DFT results

[optB88-vdW] ordered ZnSe0.25Te0.5S0.25 (space group #8), uniaxial strain ε = +1.6% along [001]: electron effective mass m* = 0.10 m_0
[hybrid DFT (HSE06)] corundum-type In2O3, sheared by +4.5% between the [1-100] and [11-20] axes: electron effective mass m* = 0.20 m_0 [measured: unstrained In2O3 (Ia-3): electron mass = 0.3 m_e (density-of-states)]
[r2SCAN+D4] beta-GaS (space group P63/mmc), +0.75% uniaxial strain along [11-20]: electron effective mass m* = 0.48 m_0
[HSE06+D3] C6H6N2O4S (space group Cc), +1.5% shear strain between [001] and [010] (remark: doubtful): electron effective mass m* = 4.68 m_0
[DFT (PBEsol)] Na2Sb2SeS3 (space group C2/m): electron effective mass m* = 0.22 m_0
[DFT (LDA)] Na5BiO5 (space group #12): electron effective mass m* = 0.34 m_0
[DFT (PBEsol)] ordered Al0.5Ga0.5VO4 (space group #2): electron effective mass m* = 2.34 m_0
[DFT (PBEsol)] CsRbAgBi (space group #40): electron effective mass m* = 0.18 m_0
[rVV10] C7H3F2As (space group #11): electron effective mass m* = 2.62 m_0
[SOGGA] InGeS3 (space group #12), under 1.5 GPa: electron effective mass m* = 0.29 m_0
[HSE06+D3(BJ)] C18H8B2N4O4 (space group #2), under 3 GPa: electron effective mass m* = 2.03 m_0
[DFT (r2SCAN)] tetragonal SrSnO3, uniaxial strain ε = -2.4% along [110]: electron effective mass m* = 0.31 m_0
[DFT (LDA)] HfO2 (space group #61): electron effective mass m* = 0.87 m_0
[DFT (r2SCAN)] NaCl (space group #160), (11-20) biaxial strain, ε = -1.5%: electron effective mass m* = 0.48 m_0
[r2SCAN+D3(BJ)] TeF6 (space group #229), under 6 GPa: electron effective mass m* = 0.69 m_0
[r2SCAN+D3(BJ)] CO2-III (space group Cmce), +1.2% uniaxial strain along [100]: electron effective mass m* = 0.71 m_0
[DFT (r2SCAN)] IrInF6 (space group #166): electron effective mass m* = 0.96 m_0
[r2SCAN-L] Mg2RuH6 (space group Fm-3m), at 3 GPa: electron effective mass m* = 0.75 m_0
[DFT (r2SCAN)] BeCu2GeS4 (space group #39): electron effective mass m* = 0.43 m_0
[mBJ] CaSnTeO6 (space group P312): electron effective mass m* = 0.60 m_0
[TASK] NaSe (space group #64): electron effective mass m* = 0.71 m_0
[LAK] CSe2 (space group #136), sheared by +1.5% between the [110] and [001] axes: electron effective mass m* = 1.24 m_0
[DFT (r2SCAN)] AlAgMo2O8 (space group #164): electron effective mass m* = 1.97 m_0
[DFT (r2SCAN)] LiAg2SbCl6 (space group R3): electron effective mass m* = 0.90 m_0
[DFT (LDA)] HgInTeI (space group #156): electron effective mass m* = 0.11 m_0
[HISS] KMnCl3 (space group #221), (111) biaxial strain, ε = -2%: electron effective mass m* = 0.35 m_0
[hybrid DFT (HSE06)] K2Ga2As3 (space group #14), uniaxial strain ε = +1.5% along [100]: electron effective mass m* = 0.18 m_0
[HSE06+D3(BJ)] C6H6N2O2Se (space group #2): electron effective mass m* = 2.28 m_0
[hybrid DFT (HSE06)] ordered Mg0.5Zn0.5Se (space group #160), (10-10) biaxial strain, ε = +0.8%: electron effective mass m* = 0.16 m_0
[hybrid DFT (HSE06)] La2Zr2O7 (space group Fd-3m): electron effective mass m* = 0.86 m_0
[DFT (PBEsol)] Ca3V2O8 (space group #12), uniaxial strain ε = -0.75% along [010]: electron effective mass m* = 1.90 m_0
[HLE17] SiCl3 (space group #148), (0001) biaxial strain, ε = -1.6%: electron effective mass m* = 2.18 m_0